{"compound": "AgInSe2", "space_group": "R-3m", "system": "Mn substituting for Ag (Mn_Ag), 14.3% Mn-doped", "method": "r2SCAN", "unit-cell parameter a [Å]": 3.971, "length of lattice vector c [Å]": 19.74, "avg. dopant–NN distance (6 neighbors) [Å]": 2.772, "per-atom volume change ΔV/V_0 [%]": -0.436}
{"compound": "MgCdHgS3(010) surface", "space_group": "Imm2", "system": "10.3 Å thick", "method": "r2SCAN", "EA [eV]": 4.27}
{"compound": "Ta3NbAs2P2", "space_group": "Cm", "method": "PET-MAD-S 1.6 (machine-learned potential)", "mean atomic volume [Å3/atom]": 16.6}
{"compound": "Pd9Au2Ag", "space_group": "P4/mmm", "method": "PBEsol", "unit-cell parameter a [Å]": 3.916, "length of lattice vector c [Å]": 11.80}
{"compound": "Mn2Ga3", "space_group": "P4/m", "method": "PBEsol", "net magnetic moment μ [μB/atom]": 0.95}
{"compound": "Bi2S3O12", "space_group": "C2/c", "system": "Ge substituting for Bi (Ge_Bi), site fraction 1/4", "method": "r2SCAN", "unit-cell parameter a [Å]": 17.32, "unit-cell parameter b [Å]": 6.775, "length of lattice vector c [Å]": 8.427, "per-atom volume change ΔV/V_0 [%]": -0.857}
{"compound": "TiNb2WAl12", "space_group": "Cmm2", "system": "neutral Ti on the Al site (Ti_Al) (next to 8 Al, 2 Ti and 2 W), 48-atom supercell", "method": "optB86b-vdW", "density of states within about 0.4 eV of the Fermi energy [states/eV per atom]": 0.284}
{"compound": "TiCuAl", "space_group": "P-6m2", "method": "PET-OMat-S (machine-learned potential)", "mean atomic volume [Å3/atom]": 14.9}
{"compound": "CaTl2Br4(100) surface", "space_group": "C2/m", "system": "18.3 Å thick", "method": "HISS", "calculated E_g (direct) [eV]": 4.716}
{"compound": "CoPdB2", "space_group": "P2_1/c", "method": "PBEsol", "unit-cell parameter a [Å]": 6.176, "unit-cell parameter b [Å]": 4.045, "length of lattice vector c [Å]": 5.691, "ρ_calc [g cm⁻³]": 8.734, "mean nearest-neighbour (NN) spacing [Å]": 1.967, "lattice parameter β (conventional cell) [deg]": 90.24}
{"compound": "YScFe2CGe2(010) surface", "space_group": "Cm", "system": "9.6 Å thick", "method": "r2SCAN", "remark": "doubtful", "net magnetic moment μ [μB/atom]": 0.26}
{"compound": "WB2(11-20) surface", "space_group": "R-3m", "system": "11.7 Å thick", "method": "r2SCAN", "workfunction [eV]": 4.44}